First-principles data

Ni(iPr-dad)2 adsorbed on Ni/Si-terminated NiSi(111), iPr-dad: 1,4-diisopropyl-1,4-diazabutadiene by optB88-vdW//rev-vdW-DF2 (remark: the same calculation in rev-vdW-DF2 missed its lab check on binding energies) -> harmonic-oscillator adsorption free energy at 10 Pa, 200 °C -0.40 eV, harmonic-oscillator adsorption free energy at 10 Pa, 300 °C -0.07 eV, harmonic-oscillator adsorption free energy at 10 Pa, 400 °C 0.26 eV
Al(CH<sub>3</sub>)<sub>2</sub>* + TiF<sub>4</sub>* → Al(CH<sub>3</sub>)<sub>2</sub>F* + TiF<sub>3</sub>* on Al<sub>3</sub>Ti(110) (Al termination) by r²SCAN+rVV10//rev-vdW-DF2 (remark: the same calculation in rev-vdW-DF2 missed its lab check; the saddle has no imaginary mode on a rigid slab) -> activation energy relative to the separately adsorbed reactants 0.69 eV
hydrogen-terminated silicon (111) with one Si-H bond per top-layer atom, etch step (*Si)SiHF2 + HCl(g) → *SiH + SiHClF2(g) (HCl breaking the last Si-Si back bond), computational cell spanning 1.15 nm² in the surface plane by r²SCAN+rVV10 -> zero-point vibrational energy (ZPVE) correction to the barrier height from the adsorbed state -0.05 eV, ΔZPE (separated reactants → TS) -0.01 eV, ZPE(adsorbed reactant state) − ZPE(separated reactants) 0.03 eV, ΔZPE of reaction (isolated reactants to isolated products) 0.06 eV
single gas-phase pair of neutral Mn and Rb atoms, head-on impact, CM-frame energies, lowest electronic state obtained by scalar-relativistic Hartree-Fock (remark: not checked against measurements) -> r<sub>min</sub> at 1 eV 2.942 Å, r<sub>min</sub> at 3 eV 2.361 Å, r<sub>min</sub> at 10 eV 1.797 Å, r<sub>min</sub> at 30 eV 1.394 Å, r<sub>min</sub> at 100 eV 1.058 Å, r<sub>min</sub> at 300 eV 0.811 Å